DFT results

Compound & Symmetry & Method & m*$_{DOS}$ (electrons) [m_0] & Effective density of states in the conduction band at 300 K [cm^-3] & ΔE to next CB [eV] & Hole eff. mass [m_0] & Valence-band density-of-states effective mass [m_0] & N$_V$ (300 K) [cm^-3] \\
\hline
calcium yttrium copper telluride CaYCuTe$_3$ & No. 63 & r2SCAN+rVV10 & 0.88 & 2.1e+19 & 0.18 & 0.55 & 0.71 & 1.5e+19 \\